Computed values

Crystal & Case & Theory & Remark & Result \\
\hline
a free-standing (010) film of 6 cation layers cut from antipolar orthorhombic (Pbca) Hf0.5Zr0.5O2 & indexed on a 10.0 × 5.2 × 5.1 Å cell, Hf and Zr in alternate planes, in-plane lattice relaxed, with areas as cut, bare & r²SCAN+rVV10 & not checked against measurements & average M–O_2c bond length at the lower-vacuum-level surface 1.99 Å; mean Bader charge on O atoms coordinated by 2 cations on the lower-vacuum-level face -1.23 e; average M–O_3c bond length at the lower-vacuum-level surface 2.15 Å; mean Bader charge on O atoms coordinated by 3 cations on the lower-vacuum-level face -1.34 e; average M–O_4c bond length at the lower-vacuum-level surface 2.21 Å; mean Bader charge on O atoms coordinated by 4 cations on the lower-vacuum-level face -1.35 e \\
a free-standing (001) film of 2 cation layers cut from polar orthorhombic (Pca21) HfO2 & polar axis c, bare, faces named by its polarization as cut & r²SCAN+rVV10 & not checked against measurements; the film left that phase as it relaxed, and what it became depends on the search & average bond length of 2-fold coordinated O at the negative polar surface 2.00 Å; mean atoms-in-molecules (AIM) charge per O atom bonded to 2 cations at the negative (P−) polar face -1.28 e; average bond length of 3-fold coordinated O at the negative polar surface 2.07 Å; mean atoms-in-molecules (AIM) charge per O atom bonded to 3 cations at the negative (P−) polar face -1.30 e \\
substrate-free ZrO$_2$ film 2 cation layers thick, cut parallel to the (001) plane of the antipolar Pbca crystal & indices based on a 10.1 × 5.3 × 5.1 Å unit cell, bare surfaces & r²SCAN+rVV10 & not checked against measurements; the film left that phase as it relaxed, and what it became depends on the search & mean surface M–(μ_2-O) bond distance 2.02 Å; average Bader charge of 2-fold coordinated surface O -1.28 e; mean surface M–(μ_3-O) bond distance 2.09 Å; average Bader charge of 3-fold coordinated surface O -1.32 e \\